bond-breaking step HCOOH* → CHOH* + O* on oxygen-precovered ruthenium (10-15), 8.9 O nm⁻², A = 1.35 nm² | rev-vdW-DF2 (remark: this method missed its lab check on clean surfaces' barriers; the barrier may be too high, as the path starts above the reactants' lowest state; the layer rearranges into a higher form than its reference, and a lower one may exist; the search may have missed a lower arrangement of the layer) | activation energy (Ea) relative to the adsorbed reactant state 1.57 eV | ETS − E(gas-phase reactant) 0.60 eV | change in transition-state energy from the clean surface, with both energies relative to the gas 1.15 eV
the reaction N2H4* → 2 NH2* on Ir(111) precovered with 1.9 hfac per nm², 1.61 nm² cell, hfac: hexafluoroacetylacetonate | rev-vdW-DF2 (remark: this method missed its lab check on clean surfaces' barriers; the barrier may be too low, as DFT didn't follow the whole path) | activation energy (Ea) relative to the adsorbed reactant state 0.53 eV